At the rev-vdW-DF2 level, a two-dimensional structure of ordered GeS₀.₅Se₀.₅ (in-plane strain: +0.5%, biaxial) shows an electron affinity of 3.49 eV. At the LDA level, a two-dimensional structure of InTe shows an electron affinity of 3.95 eV. According to LAK, a sheet of SiP (-2% biaxial strain in its plane) has an electron affinity of 3.71 eV. At the PBE0@PBE level, a sheet of WS2 shows an electron affinity of 3.33 eV. According to rVV10, a sheet of GeSb2Se2Te2 (remark: doubtful) has an electron affinity of 5.61 eV. According to optB86b-vdW, a two-dimensional structure of ordered W₀.₅Mo₀.₅Te₂ (in-plane strain: +0.5%, biaxial) has an electron affinity of 3.90 eV. At the PBEsol level, a sheet of ScInSb2Te6 (remark: doubtful) shows an electron affinity of 4.79 eV. At the PBE level, a two-dimensional structure of BiSnSbSe₄ (remark: doubtful) shows an electron affinity of 4.97 eV. According to r²SCAN, a two-dimensional structure of AlN has an electron affinity of 2.09 eV. At the rSCAN level, a sheet of HfTiS6 (remark: doubtful) shows an electron affinity of 5.25 eV. At the MS2 level, a sheet of Hf2SSe3 shows an electron affinity of 5.12 eV. At the HSE06 level, a two-dimensional structure of In₃SbTe₆ (remark: doubtful) shows an electron affinity of 4.95 eV. At the PBEsol level, a two-dimensional structure of ordered InSe₀.₅S₀.₅ (in-plane strain: +1.2%, biaxial) (remark: doubtful) shows an electron affinity of 4.66 eV. According to r²SCAN, a two-dimensional structure of MgBr₂ has an electron affinity of 2.49 eV. At the BLYP level, a two-dimensional structure of ordered In₀.₅Ga₀.₅Se (in-plane strain: +2%, biaxial) shows an electron affinity of 4.85 eV. At the r²SCAN level, a two-dimensional structure of MoSTe (uniaxial strain εxx = -1%, x ∥ shortest lattice vector) (remark: doubtful) shows an electron affinity of 4.95 eV. At the vdW-DF-cx level, a two-dimensional structure of CdSnS₂ (lattice parameters set to SnCdSe₂ values) (remark: doubtful) shows an electron affinity of 4.35 eV. According to PBEsol, a sheet of GaS has an electron affinity of 3.77 eV. According to LDA, a two-dimensional structure of PtO₂ (in-plane strain: +1.6%, biaxial) has an electron affinity of 5.50 eV. At the PBE+D3 level, a sheet of GeC (+1.6% uniaxial strain along a shortest lattice vector, other dimensions held) shows an electron affinity of 2.50 eV. According to r²SCAN, a two-dimensional structure of MoS₂ (uniaxial strain εxx = +3%, x ∥ shortest lattice vector) has an electron affinity of 4.58 eV. At the r²SCAN level, a sheet of Mo2S3Se (remark: doubtful) shows an electron affinity of 4.09 eV. At the PBE0@PBE level, a two-dimensional structure of WTe₂ shows an electron affinity of 2.83 eV. At the r²SCAN+D3(BJ) level, a two-dimensional structure of AsSbSTe₂ (in-plane strain: +0.8%, biaxial) (remark: doubtful) shows an electron affinity of 4.95 eV.